Computed values

AlB2-type MnB2, +3.38% [1-100]/[0001] shear strain by HISS => magnetic moment 0.00 μB per atom; vs experiment: unstrained MnB2 (P6/mmm): saturation moment per atom = 0.19 μB (per Mn atom, corrected for Mn3B4 impurity)
Ca2MgRhO6 (No. 148), (0001) plane strained biaxially by -1.2% by r²SCAN (remark: not the ground state) => magnetic moment 0.30 μB per atom
Mn2IrCo2CuAl2 (No. 115), P-4m2 ordering, 67% unlike pairs by r²SCAN => magnetic moment 1.15 μB per atom
RbCrF3 (C2/m) by MS-B86bl => magnetic moment 0.80 μB per atom